{"formula": "HfS2", "sg": "R-3m", "case": "at 300 K", "xc": "r²SCAN+rVV10", "median vg (heat carriers, highest-κ direction) [km/s]": 2.5, "median lifetime of heat-carrying phonons along the direction of highest thermal conductivity [ps]": 22}
{"formula": "Cu2NiGeO4", "sg": "P2/m", "case": "at 300 K", "xc": "r²SCAN+U", "median vg (heat carriers, highest-κ direction) [km/s]": 4.2, "median lifetime of heat-carrying phonons along the direction of highest thermal conductivity [ps]": 79}
{"formula": "BaBiBO4", "sg": "P21/m", "case": "at 600 K", "xc": "r²SCAN", "median vg (heat carriers, highest-κ direction) [km/s]": 1.7, "median lifetime of heat-carrying phonons along the direction of highest thermal conductivity [ps]": 2.4}
{"formula": "BaPdTeO6", "sg": "P312", "case": "at 600 K", "xc": "r²SCAN", "median heat-carrier speed in the least thermally conductive direction [km/s]": 1.7, "median τ of heat-carrying phonons along the direction of lowest κ [ps]": 7.3}
{"formula": "HoAsS", "sg": "Pnma", "case": "at 300 K", "xc": "r²SCAN", "median heat-carrier speed in the least thermally conductive direction [km/s]": 1.9, "median τ of heat-carrying phonons along the direction of lowest κ [ps]": 18}
{"formula": "BaTa2O6", "sg": "C2/m", "case": "at 300 K", "xc": "r²SCAN", "median vg (heat carriers, highest-κ direction) [km/s]": 2.1, "median lifetime of heat-carrying phonons along the direction of highest thermal conductivity [ps]": 4.6}
{"formula": "Rb2MnCrS4", "sg": "Fddd", "case": "at 300 K", "xc": "r²SCAN+rVV10", "median vg (heat carriers, highest-κ direction) [km/s]": 1.9, "median lifetime of heat-carrying phonons along the direction of highest thermal conductivity [ps]": 1.6}
{"formula": "AgCoIrF6", "sg": "P-31c", "case": "at 300 K", "xc": "r²SCAN+U", "median vg (heat carriers, highest-κ direction) [km/s]": 1.3, "median lifetime of heat-carrying phonons along the direction of highest thermal conductivity [ps]": 4.8}
{"formula": "YBiS3", "sg": "P21/m", "case": "at 300 K", "xc": "r²SCAN+rVV10", "median vg (heat carriers, highest-κ direction) [km/s]": 1.7, "median lifetime of heat-carrying phonons along the direction of highest thermal conductivity [ps]": 18}
{"formula": "MgB2C2", "sg": "Cmce", "case": "at 300 K", "xc": "r²SCAN", "median vg (heat carriers, highest-κ direction) [km/s]": 6.7, "median lifetime of heat-carrying phonons along the direction of highest thermal conductivity [ps]": 2.9}
{"formula": "Ba2Ca2BiAsO", "sg": "I4mm", "case": "at 300 K", "xc": "r²SCAN+rVV10", "median heat-carrier speed in the least thermally conductive direction [km/s]": 1.6, "median τ of heat-carrying phonons along the direction of lowest κ [ps]": 38}
{"formula": "Li2MgGeO4", "sg": "Pmn21", "case": "at 600 K", "xc": "r²SCAN", "median vg (heat carriers, highest-κ direction) [km/s]": 2.9, "median lifetime of heat-carrying phonons along the direction of highest thermal conductivity [ps]": 5.4}
{"formula": "TbPS", "sg": "Pnma", "case": "at 300 K", "xc": "r²SCAN", "median vg (heat carriers, highest-κ direction) [km/s]": 1.9, "median lifetime of heat-carrying phonons along the direction of highest thermal conductivity [ps]": 13}
{"formula": "SrMn(PO4)2", "sg": "P-3", "case": "at 300 K", "xc": "r²SCAN+U", "median heat-carrier speed in the least thermally conductive direction [km/s]": 2.0, "median τ of heat-carrying phonons along the direction of lowest κ [ps]": 1.9}
{"formula": "γ-FeO(OH)", "sg": "Cmc21", "case": "at 600 K", "xc": "r²SCAN+U+rVV10", "median heat-carrier speed in the least thermally conductive direction [km/s]": 2.3, "median τ of heat-carrying phonons along the direction of lowest κ [ps]": 11}
{"formula": "LaIn3S6", "sg": "P21/m", "case": "at 300 K", "xc": "r²SCAN", "median vg (heat carriers, highest-κ direction) [km/s]": 1.5, "median lifetime of heat-carrying phonons along the direction of highest thermal conductivity [ps]": 5.3}